Calculated properties

Compound, Symmetry, System, Functional, Remark, Result
Cu2HfIn, Fm-3m, -, DFT (PBEsol), not checked against measurements, (ħω_p)² 30.1 eV²
H-terminated Si(100)-(2×1) (one H per dimer atom), -, "C atom (in C6H18N3Zr; bonded to 3 H and N; one of 6 alike) of the adsorbed product of the step Si-H* + Zr(NMe2)4 → Si-Zr(NMe2)3* + HNMe2, adsorbate coverage of 0.85 per nm²", r2SCAN+rVV10, the product may have lower forms, shortest C–H bond 1.09 Å; d_max(C–H) 1.10 Å; d(C–N) 1.44 Å; z coordinate relative to the highest non-hydrogen atom of the slab without adsorbate 4.8 Å
amorphous SiO₂ surface with an OH density of 4.1 nm⁻², -, "reaction O-[C3H9Si]* + MoO2Cl2 → O-MoO2Cl* + [C3H9Si]Cl at a full inhibitor layer of hexamethyldisilazane (bound by SiMe3(NHSiMe3) + H* → SiC3H9* + SiC3H11N; 2.8 per nm²), less one molecule per cell,, at a gas pressure of 10 Pa, in a 1.45 nm² simulation cell", transition-state theory on ωB97M-V//r2SCAN+rVV10, not checked against measurements; one patch of a glass that a learned potential made; the slab has a lower form; with estimated vibrations, "log10 k_fwd (k_fwd in s⁻¹, adsorbed reactant) at 400 °C 2.6"
O on Se's site in free-standing monolayer 1T-SnSe2, -, -, HSE06 hybrid DFT, "such sites, shapes and spins missed their lab check", total magnetic moment (spin only) in charge state +2 0.0 Bohr magnetons; nearest-neighbor distance of the O atom (to Sn) in the +2 charge state 2.16 Å; Bader charge on O (q = +2) -1.26 e; total magnetic moment (spin only) in charge state 0 0.0 Bohr magnetons; nearest-neighbor distance of the O atom (to Sn) in the 0 charge state 2.17 Å; Bader charge on O (q = 0) -1.27 e